{"compound": "GaIn3Ca3", "space_group": "C2/m", "method": "r2SCAN meta-GGA", "nearest neighbours (In–Ga) [Å]": 2.75, "nearest neighbours (In–In) [Å]": 2.98, "nearest neighbours (Ca–In) [Å]": 3.23, "nearest neighbours (Ca–Ga) [Å]": 3.26}
{"compound": "Sn2Al2SrBa2", "space_group": "Immm", "method": "r2SCAN meta-GGA", "nearest neighbours (Al–Al) [Å]": 2.51, "nearest neighbours (Al–Sn) [Å]": 2.74, "nearest neighbours (Ba–Sn) [Å]": 3.58, "nearest neighbours (Sr–Al) [Å]": 3.66}
{"compound": "Ru7Zr4P6", "space_group": "Im-3m", "method": "r2SCAN meta-GGA", "nearest neighbours (Ru–P) [Å]": 2.45, "nearest neighbours (Zr–Ru) [Å]": 2.81}
{"compound": "Ir5Fe", "space_group": "P-62m", "method": "r2SCAN meta-GGA", "nearest neighbours (Fe–Ir) [Å]": 2.69, "nearest neighbours (Ir–Ir) [Å]": 2.69}
{"compound": "V12Ag5O32", "space_group": "Cm", "method": "r2SCAN+U", "nearest neighbours (V–O) [Å]": 1.60, "nearest neighbours (Ag–O) [Å]": 2.19}
{"compound": "C22H22N4", "space_group": "P-1", "method": "r2SCAN+rVV10", "nearest neighbours (C–H) [Å]": 1.08, "nearest neighbours (C–N) [Å]": 1.28, "nearest neighbours (C–C) [Å]": 1.38}
{"compound": "Re2Lu5C7", "space_group": "Cmmm", "method": "r2SCAN meta-GGA", "nearest neighbours (C–C) [Å]": 1.35, "nearest neighbours (Re–C) [Å]": 2.03, "nearest neighbours (Lu–C) [Å]": 2.31}
{"compound": "Zn2Rb3F8", "space_group": "R-3m", "method": "r2SCAN meta-GGA", "nearest neighbours (Zn–F) [Å]": 1.85, "nearest neighbours (Rb–F) [Å]": 2.73}
{"compound": "RhFeLa2Si2", "space_group": "P-4m2", "method": "r2SCAN meta-GGA", "nearest neighbours (Fe–Si) [Å]": 2.43, "nearest neighbours (Rh–Si) [Å]": 2.43, "nearest neighbours (La–Fe) [Å]": 3.08}
{"compound": "GaTi6Si", "space_group": "P-6m2", "method": "r2SCAN meta-GGA", "nearest neighbours (Ti–Ti) [Å]": 2.73, "nearest neighbours (Ti–Si) [Å]": 2.77, "nearest neighbours (Ti–Ga) [Å]": 2.78}
{"compound": "SnCd3Rb2P4", "space_group": "Cm", "method": "r2SCAN+rVV10", "nearest neighbours (Cd–P) [Å]": 2.50, "nearest neighbours (Sn–P) [Å]": 2.53, "nearest neighbours (Rb–P) [Å]": 3.35}
{"compound": "Bi2Na3SbTe6", "space_group": "C2/m", "method": "r2SCAN+rVV10", "nearest neighbours (Sb–Te) [Å]": 3.08, "nearest neighbours (Bi–Te) [Å]": 3.14, "nearest neighbours (Na–Te) [Å]": 3.21}